DFT results

1. reaction Ru(C2H5)Cp(CO)2* → Ru(C2H5)(CO)2* + (Cp)* on Ru(0001) precovered with 7.5 NH per nm², surface cell area 1.59 nm²: rev-vdW-DF2 Ru-C distance in the transition state (breaking bond) 3.25 Å, magnitude of the transition state's imaginary frequency (rigid slab) 48 cm-1, net Bader charge on the adsorbate in the transition state -1.35 e, zero-point correction to the forward barrier -0.15 eV